{"formula": "a-GaZnO (Ga:Zn = 1:5)", "case": "O atom (neighbours Ga at 1.84 Å (which has 4 O), Zn at 1.98 Å (4 O), Zn at 2.00 Å (4 O)), pristine, quenched model 7, 1 eV broadening, energies calibrated against the measured ZnO peak", "xc": "r²SCAN with half a core hole", "remark": "not checked against measurements; a learned potential made the glass", "O K-edge σ_abs at peak 1 of 2 [Mb]": 1.32, "O K-edge absorption cross section at the 2nd of 2 peaks [Mb]": 0.51}
{"formula": "La2O3(0001) (hexagonal, hydroxylated, 10.0 OH/nm²)", "case": "C atom (bonded to H, O and 2 C) of intact adsorbed iPrOH, 0.83 nm⁻² coverage", "xc": "HSE06 ΔSCF on r²SCAN+rVV10 geometries", "remark": "not checked against measurements; one of several forms of this termination; the surface is metastable, as it has a lower form; a little less sure, as it converged slowly", "C 1s CLS vs. gaseous iPrOH (C bonded to H, O and 2 C) [eV]": -1.41}
{"formula": "a-GeSe2", "case": "reaction Ge-Se + HBr → Ge-Br + H-Se of one molecule with one Ge-Se bond, one bond chosen as representative, 2.36 Å long, coordination 4 Se at the attacked Ge and 2 Ge at the leaving Se, angle at that Se 102°", "xc": "r²SCAN on r²SCAN+rVV10 geometries", "remark": "barely checked against measurements; a learned potential made the glass; probably about 0.2 eV too low, to judge by coupled cluster on molecules", "E(TS) − E(free molecule) − E(empty glass) [eV]": 1.39, "barrier height from the molecule's lowest-energy configuration adjacent to the bond [eV]": 0.45}
{"formula": "polar o-ZrO2 with 6.25% of the cations replaced by In and 1.56% of the O sites left vacant as compensation", "case": "-2% biaxially strained (111) film, disorder represented by a single Zr30In2O63 SQS, concerted polarization flip along the tetragonal pathway", "xc": "DFT (LDA)", "remark": "the same calculation in r2SCAN+rVV10 missed its lab check; real films switch at far lower fields", "E_c,int from the path's maximum slope, forward direction [MV/cm]": 9.8, "backward intrinsic coercive field (maximum-slope estimate from the switching path) [MV/cm]": 9.1}
{"formula": "reaction Ru(Me-amd)2(CO)2* → Ru(Me-amd)(CO)2* + Me-amd* on Ru(0001) precovered with 5.0 CH3 per nm²", "case": "1.59 nm² cell, Me-amd: N,N'-dimethylacetamidinate", "xc": "optB88-vdW//rev-vdW-DF2", "remark": "the same calculation in rev-vdW-DF2 missed its lab check on clean surfaces' barriers; DFT didn't follow the whole path", "barrier height from the adsorbed reactant to the transition state [eV]": 0.52}
{"formula": "amorphous silicon nitride with excess silicon and 13 at.% incorporated H (SiN:H, simulated as Si52N56H16)", "case": "reaction Si-N + HBr → Si-Br + H-N of one molecule with one Si-N bond, at one 1.74 Å bond picked for a low transition state and for a low product, with the attacked Si bonded to 2 N and 2 Si, and the leaving N to 1 H and 2 Si at angles of 113° and 138° to the bond, at the transition state", "xc": "r²SCAN+rVV10", "remark": "the glass is a bond-switching model; the attacked bond doesn't fully break", "magnitude of the imaginary frequency with all other glass atoms fixed [1/cm]": 426, "distance between the attacked Si and the leaving N [Å]": 1.81, "distance from the molecule-derived Br to the attacked Si site [Å]": 3.31, "distance between the Br of the molecule and the transferred H [Å]": 1.59, "separation between the departing nitrogen and the hydrogen being transferred [Å]": 1.55}
{"formula": "reaction Rh(CH2CHCHCH2)(Cp)* → Rh(CH2CHCHCH2)* + (Cp)* on Rh(211) precovered with 7.3 CO per nm²", "case": "slab area 1.78 × 10⁻¹⁴ cm² per cell", "xc": "RPBE//rev-vdW-DF2", "remark": "DFT didn't follow the whole path", "barrier height from the adsorbed reactant to the transition state [eV]": 1.99, "transition-state energy referenced to the vapour-phase reactant [eV]": 2.02}
{"formula": "4H-silicon carbide", "case": "complex of antisite C on the Si sublattice and an O-for-C substitution, 4H polytype, charge +1, spin 1/2, on the hexagonal site of C and the quasi-cubic site of Si, about Cs symmetry, nucleus: Si with 4 C at 1.88 to 1.93 Å, 3.04 Å from the atom with the most spin, mean of 2 alike", "xc": "DD-PBE0 on HSE06 geometries", "net spin within the atom's Voronoi cell [electrons]": 0.017}
{"formula": "freestanding (100)-oriented antipolar Pbca Hf0.5Zr0.5O2 thin film with a thickness of 6 cation layers", "case": "10.0 x 5.2 x 5.1 Å reference cell for hkl, interleaved Hf and Zr planes, top and bottom surfaces each with 2 HF adsorbed per 27 Å² cell", "xc": "r²SCAN+rVV10", "remark": "not checked against measurements", "tensile (+) or compressive (−) surface stress along the cell's 5.06 Å axis [N/m]": -1.07, "diagonal component of the surface stress tensor perpendicular to the 5.06 Å lattice vector (tension taken as positive) [N/m]": -0.65, "surface shear stress magnitude along the 5.06 Å cell vector [N/m]": 0.00}
{"formula": "single platinum adatom on copper (100) subjected to 3% in-plane biaxial compression", "xc": "transition-state theory on PBEsol with r²SCAN+rVV10's prefactor", "remark": "not checked against measurements; the prefactor is assumed, and may be tenfold off", "adatom-surface atom exchange rate per path at 25 °C [s⁻¹]": 1.1e-05, "adatom-surface atom exchange rate per path at 100 °C [s⁻¹]": 0.035, "adatom-surface atom exchange rate per path at 250 °C [s⁻¹]": 320, "adatom-surface atom exchange rate per path at 400 °C [s⁻¹]": 52000}
{"formula": "Si(100)-(2×1), with one H on each dimer atom", "case": "band of the bend of CH bonded to two C and Hf (the 5th highest in wavenumber of 6 such; 6 modes per cell) at the reacting site after the step Si-H* + Hf(MeCp)2Me(OMe) → Si-Hf(MeCp)2(OMe)* + CH4, 1.2 nm² cell", "xc": "r²SCAN+rVV10", "remark": "not checked against measurements; the product may have lower forms", "IR intensity per cell with the field normal to the surface [km/mol]": 6.4}
{"formula": "vapor-phase conversion of AlH(CH3)2 and SiF4 into AlH(CH3)F and SiF3CH3 by exchange of ligands", "xc": "PBE0-D3(BJ)//ωB97X-D3(BJ)", "remark": "not checked against measurements", "ΔH of reaction at 298 K [kJ/mol]": -68.9}